yttrium at the Σ13 (431)[1̄11] symmetric tilt boundary of body-centered cubic Mo, Mo substitutional site, 3.5 Å off the boundary plane, 1 solute/1.01 nm² by r2SCAN meta-GGA (remark: this method missed its lab check) → impurity segregation energy with respect to the substitutional position in bulk Mo (negative = attractive) -0.04 eV
Mg at the coincidence boundary between Mo (110) and TiN (001), one solute per 0.84 nm² of interface, lattice-matched at 12:10 surface cells with a 26.2° twist, mismatch strain of -1.9% and -4.1% taken up by TiN by r2SCAN meta-GGA (remark: not checked against measurements; an idealized interface, with no sites tried inside the TiN) → minimum segregation energy over all sites, relative to a substitutional site in bulk Mo (negative if bound) -0.64 eV
Ag at the Mo(110)/Ti(0001) coincidence interface, interfacial solute density of one atom per 1.05 nm², 15:14 surface cells in coincidence at 0.4°, titanium layer strained by 1.4% and -0.6% by r2SCAN meta-GGA (remark: not checked against measurements; an idealized interface, with no sites tried inside the Ti; the partner has distorted; a lower, rearranged form isn't counted) → minimum segregation energy over all sites, relative to a substitutional site in bulk Mo (negative if bound) -0.72 eV